Simulation summary

compound & space group & system & method & remark & result \\
\hline
Ge4HfTaZr2 & Pmmm, no. 47 & (010) plane strained biaxially by +1%, remaining dimensions unchanged & PET-OMAD-S (machine-learned potential) & - & energy relative to the unstrained cell 4.194 meV/atom; mean in-plane stress, positive in tension 3.635 GPa \\
O5Ta2 & Pmmn, no. 59 & (001) plane strained biaxially by +2.25%, remaining dimensions unchanged & DFT (PBE) & doubtful: it includes the strain energy of another functional's geometry & energy relative to the unstrained cell -15.54 meV/atom \\
Cd5S2SeTe2 & R3m & -1.5% uniaxial strain along [0001] & DFT (PBEsol) & - & energy relative to the unstrained cell 1.191 meV/atom; uniaxial stress, positive in tension -0.870 GPa \\
N2NbZr & P4/mmm, no. 123 & (001) plane strained biaxially by +1%, remaining dimensions unchanged & MACE-MPA-0 (machine-learned potential) & - & energy relative to the unstrained cell 4.765 meV/atom; mean in-plane stress, positive in tension 6.326 GPa \\
Co2Fe3Ni2 & Cm, no. 8 & biaxially strained by +4.5% in the (010) plane & MACE-MPA-0 (machine-learned potential) & - & energy relative to the unstrained cell 42.80 meV/atom; mean in-plane stress, positive in tension 11.90 GPa \\
Mo2S6W & Cm, no. 8 & uniaxial [010] strain of -1.5% & PBE+D3(BJ) & - & energy relative to the unstrained cell 2.943 meV/atom; uniaxial stress, positive in tension -3.562 GPa \\
Mo4S4SeTe3 & Cm & -0.8% biaxial strain in the (100) plane & PBE+D3(BJ) & - & energy relative to the unstrained cell 1.890 meV/atom; mean in-plane stress, positive in tension -1.780 GPa \\
MgO6Pb2Te & Fm-3m, no. 225 & (001) plane strained biaxially by +1%, remaining dimensions unchanged & CHGNet 0.3.0 (machine-learned potential) & - & energy relative to the unstrained cell 1.952 meV/atom; mean in-plane stress, positive in tension 2.281 GPa \\